HSEsol run on ScZrSb [P4/nmm, #129] finished: V/N = 21.6 A^3/atom
RS-DDH+SOC run on orthorhombic lanthanum tantalate, -3.6% equibiaxial strain in (010), other strain components zero finished: calculated minimum direct band gap = 5.425 eV
DFT (r2SCAN) run on YInSbAsO8 [I-4m2] finished: theoretical density = 5.503 g/cm³, average nearest-neighbor distance ⟨d_NN⟩ = 1.854 Å, lattice parameter a = 6.985 Å, lattice constant c = 6.536 Å, average nearest-neighbor distance at the 4-coordinate In site = 2.157 Å
DFT (r2SCAN) run on Al₂Ga₂AsSb₃ [P3m1, #156] finished: V/N = 27.7 A^3/atom
hybrid DFT (HSE06) run on LuBiO4 [C2/c], on the lattice of ScBiO4 finished: lowest ω_opt(Γ) (< 0 if imaginary) = 84.23 cm^-1
DFT (r2SCAN) run on Ni₂Ta [Fd3̄m, #227] finished: formation enthalpy = -0.21 eV per atom
LAK run on TaLi₃S₃Te [R3m, #160] finished: directional harmonic mean hole mass ⟨1/m_h*⟩⁻¹ = 1.886 m0
DFT-PBEsol run on scheelite-type hafnium orthosilicate, (110)-plane biaxial strain: -1.2% finished: E_strain = 3.815 meV/atom, mean in-plane stress (negative in compression) = -5.303 GPa
DFT (r2SCAN) run on Zn₂Hg₂SeTe₃ [P4̄m2, #115] finished: formation enthalpy = -0.41 eV per atom
HSE12s+SOC run on SnVMg [P4/nmm, #129], at 4 GPa finished: density of electronic states g(E) within roughly 0.2 eV on either side of the Fermi level = 0.383 states/eV per atom
DFT-PBEsol run on Ag₅BrI₄ [I4/mmm, #139], in the unit cell of Na₅BrI₄ finished: lowest ω_opt(Γ) (< 0 if imaginary) = -50.80 cm^-1, ⟨ε_∞⟩ = 6.592, static refractive index n(0) averaged over directions = 2.568, extraordinary minus ordinary refractive index = -0.100
MACE-MPA-0 (machine-learned potential) run on Ga2AsSb [P3m1] (remark: without LO-TO splitting) finished: highest phonon wavenumber at q = 0 (without LO–TO splitting) = 233 cm^-1